| Formula | Symmetry | System | Theory | Remark | Result |
|---|---|---|---|---|---|
| α-quartz SiO₂ | - | phosphorus atom occupying a silicon lattice site paired with interstitial hydrogen, spin-polarized, total moment 0 μB at charge state +2 and 1 μB at charge state +1 | DD-r2SCAN | it has rearranged away from the named sites; one charge is never the lowest (negative U); the pair isn't bound at some charges | mass-weighted displacement ΔQ between charge states +2 and +1 7.18 amu^½ Å; maximum displacement of any atom between the q = +2 and q = +1 geometries 1.04 Å |
| Si | - | substitutional selenium dopant paired with interstitial fluorine, spin-polarized, total moment 0 μB at charge state +1 and 1 μB at charge state 0 | DD-r2SCAN | it has rearranged away from the named sites | mass-weighted displacement ΔQ between charge states +1 and 0 2.07 amu^½ Å; maximum displacement of any atom between the q = +1 and q = 0 geometries 0.39 Å |
| 3C-SiC | - | manganese atom occupying a silicon lattice site, spin-polarized, total moment 3 μB at charge state 0 and 4 μB at charge state -1 | HISS | - | mass-weighted displacement ΔQ between charge states 0 and -1 0.95 amu^½ Å; maximum displacement of any atom between the q = 0 and q = -1 geometries 0.08 Å |
| monoclinic ZrO2 | P21/c | interstitial Zr, net spin 0 μB at charge +2 and 1 μB at charge +1 | hybrid DFT (HSE06) | - | mass-weighted displacement ΔQ between charge states +2 and +1 1.82 amu^½ Å; maximum displacement of any atom between the q = +2 and q = +1 geometries 0.11 Å |
| monoclinic HfO2 | P21/c | N on O's site next to a vacancy of O, on the O site with 4 Hf neighbours at a mean 2.20 Å and the O site with 3 Hf neighbours at a mean 2.08 Å, net spin 1 μB at charge +2 and 0 μB at charge +1, in a metastable form at charge +2 | DFT (r2SCAN) | one charge is never the lowest (negative U) | mass-weighted displacement ΔQ between charge states +2 and +1 3.39 amu^½ Å; maximum displacement of any atom between the q = +2 and q = +1 geometries 0.13 Å |
| AlN | - | carbon atom occupying an aluminum lattice site, overall spin moment 1 μB when the defect charge is -2, 0 μB when it is -3, metastable arrangement when it is -2 | hybrid DFT (HSE06) | one charge is never the lowest (negative U) | mass-weighted displacement ΔQ between charge states -2 and -3 1.44 amu^½ Å; maximum displacement of any atom between the q = -2 and q = -3 geometries 0.15 Å |
| GaN | - | germanium atom occupying a gallium lattice site paired with interstitial nitrogen, spin-polarized, total moment 1 μB at charge state +1 and 0 μB at charge state 0 | DFT (r2SCAN) | - | mass-weighted displacement ΔQ between charge states +1 and 0 2.23 amu^½ Å; maximum displacement of any atom between the q = +1 and q = 0 geometries 0.22 Å |
| β-Si₃N₄ | - | aluminum atom occupying a silicon lattice site paired with a silicon-on-nitrogen antisite defect, N site with 3 Si ligands, mean bond length 1.73 Å, net spin moment 0 μB when the charge is +2 and 1 μB when it is +1 | hybrid DFT (HSE06) | it has rearranged away from the named sites; one charge is never the lowest (negative U) | mass-weighted displacement ΔQ between charge states +2 and +1 4.42 amu^½ Å; maximum displacement of any atom between the q = +2 and q = +1 geometries 0.54 Å |